DFT-HSE06 run on Mo5Nb7 (Cmmm, #65) finished: DOS within ~0.4 eV of EF = 0.695 states/eV per atom
BEEF-vdW run on AlZnCo2Ir2Ti2 (P-4m2, #115) finished: DOS within ~0.4 eV of EF = 0.412 states/eV per atom, spin polarisation of the electronic states near the Fermi level = 53.70 %, maximum spin magnetic moment on a single atom = 0.651 Bohr magnetons
DFT-HSE06 run on Al5Rh (I4/mcm, #140), Ag_Rh, 12.5% Ag finished: DOS within ~0.4 eV of EF = 0.234 states/eV per atom
r2SCAN+SOC run on MgPtAs (F-43m) finished: DOS within ~0.4 eV of EF = 0.409 states/eV per atom
DFT-PBEsol run on Mo2WNb (P4/mmm, #123), V_W^{0}, 32-atom cell finished: DOS within ~0.4 eV of EF = 0.670 states/eV per atom
DFT-HSE06 run on NiHf4Ge4 (C2/m, #12) finished: DOS within ~0.4 eV of EF = 0.352 states/eV per atom
mBEEF run on In2Pt3 (P63/mmc, #194), Al_In (site 1 of 3), 1 in 16 (remark: doubtful) finished: DOS within ~0.4 eV of EF = 0.211 states/eV per atom
BEEF-vdW run on Pd8NbTi2 (P-1, #2), Au_Pd (site 1 of 4), 1 in 24 finished: DOS within ~0.4 eV of EF = 0.622 states/eV per atom
DFT-PBEsol run on V9Te8 (P1, #1), Mo_V (site 1 of 9), 1 in 18 finished: DOS within ~0.4 eV of EF = 0.713 states/eV per atom
DFT-PBEsol run on Co4NbTa (P-6m2, #187), V_Nb^{0}, 36-atom cell finished: DOS within ~0.4 eV of EF = 1.372 states/eV per atom, spin polarisation of the electronic states near the Fermi level = -8.59 %, total magnetic moment per cell = 9.775 Bohr magnetons, maximum spin magnetic moment on a single atom = 0.642 Bohr magnetons
OFR2 run on Al4Zn3Ba (P4/mmm, #123), Pb_Al, 1 in 16 finished: DOS within ~0.4 eV of EF = 0.337 states/eV per atom
optPBE-vdW run on pentatitanium trisilicide (Ti5Si3) (P63/mcm, #193), Bi_Ti (8-fold site), 1 in 30 finished: DOS within ~0.4 eV of EF = 0.775 states/eV per atom
DFT-HSE06 run on Al2Y6N (Fm-3m, #225), V_N^{0}, 36-atom cell finished: DOS within ~0.4 eV of EF = 0.721 states/eV per atom
r2SCAN+rVV10 run on ZnY8As3Te4 (R-3m, #166), Si_As, 1 in 6 finished: DOS within ~0.4 eV of EF = 0.397 states/eV per atom
DFT-PBEsol run on rocksalt indium(III) phosphide (Fm-3m, #225), Fe_In, 25% Fe finished: DOS within ~0.4 eV of EF = 0.681 states/eV per atom, spin polarisation of the electronic states near the Fermi level = -28.40 %, total magnetic moment per cell = 2.078 Bohr magnetons, maximum spin magnetic moment on a single atom = 1.985 Bohr magnetons
DFT (LDA) run on AlGa3Ag (P63mc, #186) (remark: doubtful) finished: DOS within ~0.4 eV of EF = 0.338 states/eV per atom
optPBE-vdW run on Zr4BTe4 (C2/m, #12), Se_Te (4-fold site), 1 in 12 finished: DOS within ~0.4 eV of EF = 0.371 states/eV per atom
HSE12s run on CoZr3Si3 (C2/m, #12) finished: DOS within ~0.4 eV of EF = 0.376 states/eV per atom
DFT-PBEsol run on BiPd4Sr2Sb (C2/c, #15) finished: DOS within ~0.4 eV of EF = 0.456 states/eV per atom, E_mix (ref. SrPd2Bi and SrPd2Sb, both Pmmn) = -1.357 meV per atom
OFR2 run on Sr2PdCuAs2 (P-6m2), La substituting for Sr, 1 in 8 (remark: doubtful) finished: DOS within ~0.4 eV of EF = 0.208 states/eV per atom
DFT-PBEsol run on Al2NiRu2 (I4mm, #107), Ni_Al^{0} (14-fold site), 25-atom cell finished: DOS within ~0.4 eV of EF = 1.089 states/eV per atom
DFT-PBEsol run on FeHf6Se2 (P31m, #157), V_Hf^{0} (14-fold site), 27-atom cell finished: DOS within ~0.4 eV of EF = 0.699 states/eV per atom
DFT-r2SCAN run on Sc5GeSe5 (P-1, #2) finished: DOS within ~0.4 eV of EF = 0.245 states/eV per atom
optB88-vdW run on Sc3MgS (Pm-3m, #221), Mn_Mg, 1 in 8 (remark: doubtful) finished: DOS within ~0.4 eV of EF = 0.903 states/eV per atom